First-principles data

With HSE06 hybrid DFT, we obtain for monoclinic F₆LuRb₂Tl in P2₁ an energy of formation of -3.17 eV/atom.
Calculations on hexagonal cobalt(II) telluride (CoTe) in P6₃/mmc (double counting: fixed, kelvin: 600) with PBEsol+DMFT at 600 K with a fixed double counting, paramagnetic yield a paramagnet's gap by DMFT of 0.0 eV, a mass enhancement by DMFT of 1.6, an electronic heat capacity coefficient γ by DMFT, per formula unit of 5.2 mJ/(mol K²), a paramagnet's largest lasting local moment along one axis by DMFT of 0.3 μB and a largest instantaneous local moment along one axis by DMFT of 1.39 μB.
With HSE06 hybrid DFT, we obtain for tetragonal AuF₅Li₂ in I4/mcm a volume of 15.1 Å³/atom.
With r2SCAN meta-GGA, we obtain for tetragonal Ca₂CrFeO₄ in I4/mmm a net moment of 0.00 μB/atom.
Calculations on rhombohedral CsLaS₂ in R3̄m with HSE06 hybrid DFT yield a calculated least direct gap of 3.53 eV.
With r2SCAN+U+rVV10, we obtain for LuO₃Ti perovskite an energy of formation of -3.58 eV/atom.
With DFT (PBE), we obtain for monoclinic Cr₂O₆Ti in C2/c a largest atomic moment of 1.70 μB, a magnetisation of 0.47 T, a size of the spin polarisation at Fermi level of 100 % and a lead of parallel spins over the best other order of 13 meV per magnetic atom.
Calculations on monoclinic Ga₂IrRuY₂ in P2₁/m with DFT (PBE) yield a shear modulus of 31 GPa and a Young's modulus of 85 GPa.
With r2SCAN+rVV10, we obtain for hexagonal AsBeRb in P6₃/mmc a volume of 24.1 Å³/atom.
With r2SCAN+rVV10, we obtain for tetragonal AlInK₂S₄ in I4̄ a calculated band gap of 3.18 eV.
With r2SCAN meta-GGA, we obtain for monoclinic IrMnO₆Y₂ in P2₁/c a net moment of 0.00 μB/atom.
With r2SCAN meta-GGA, we obtain for Si2O3(OH)2 in Ccc2 an energy of formation of -2.33 eV/atom. In the lab, Si2O3(OH)2 (phase not stated) shows a formation enthalpy of -499.2 kcal/mol (298 K).